CaCuGaLa (F-43m, No. 216) by PET-MAD-S 1.6 (machine-learned potential) => volume 24.3 Å³ per atom